Crystal, System, Method, Remark, Magnitude of the difference between its faces' vacuum levels [eV], "Change in ionisation energy from the bare film (from the bulk band edge, mean of both faces) [eV]"
a free-standing (101) film of 5 cation layers cut from tetragonal (P42/nmc) HfO2, "indexed on a 3.6 × 3.6 × 5.2 Å cell, with 2 × (O replaced by NH) on each face per 45 Å² cell", r2SCAN+rVV10, not checked against measurements; it may have no barrier to the lower form; sensitive to the arrangement of H; only metastable, 0.00, -0.98